We ran r²SCAN on B_Si at the NiSi2(110)/Si(110) interface (1.59×10¹⁴ per cm²) (remark: a nearly equal site gives another shift; an idealized interface; this method failed its lab check) and found that its change in n-type Schottky barrier height (doped − undoped) is 0.37 eV.

We ran r²SCAN on Pt in place of Ti at the interface of TiN(001) on InP(001) (1.43×10¹⁴ per cm²) (remark: the Fermi level reaches a band edge; an idealized interface; this method failed its lab check on Si and Ge) and found that its change in n-type Schottky barrier height (doped − undoped) is -0.22 eV.

We ran r²SCAN on Ti5Si3(10-11)/Si(001) contact with Sn dopant atoms on interfacial Si sites (1.69×10¹⁴ per cm²) (remark: another sort of site lies lower; an idealized interface; this method failed its lab check) and found that its change in n-type Schottky barrier height (doped − undoped) is -0.01 eV.

We ran r²SCAN on B in place of Si at the interface of ZrSi(001) on Si(111) (1.95×10¹⁴ per cm²) (remark: a nearly equal site gives another shift; a lone dopant may differ; an idealized interface; this method failed its lab check) and found that its change in n-type Schottky barrier height (doped − undoped) is 0.50 eV.

We ran r²SCAN on F as an interstitial at the interface of NiSi0.5Ge0.5(10-1) on Si0.5Ge0.5(111) (1.88×10¹⁴ per cm²) (remark: another sort of site lies lower; the Fermi level reaches a band edge; a lone dopant may differ; an idealized interface; this method failed its lab check) and found that its change in n-type Schottky barrier height (doped − undoped) is 0.25 eV.

When P_Ge at the Al(001)/Ge(001) interface (1.55×10¹⁴ per cm²) is calculated with r²SCAN (remark: an idealized interface; this method failed its lab check), the change in n-type Schottky barrier height (doped − undoped) is -0.03 eV.

We ran r²SCAN on NiSi(100)/Si(111) contact with As dopant atoms on interfacial Si sites (1.3×10¹⁴ per cm²) (remark: a nearly equal site gives another shift; an idealized interface; this method failed its lab check) and found that its change in n-type Schottky barrier height (doped − undoped) is -0.02 eV.

When As in place of Si at the interface of ZrSi2(010) on Si(001) (0.42×10¹⁴ per cm²) is calculated with r²SCAN (remark: an idealized interface; this method failed its lab check), the change in n-type Schottky barrier height (doped − undoped) is -0.01 eV.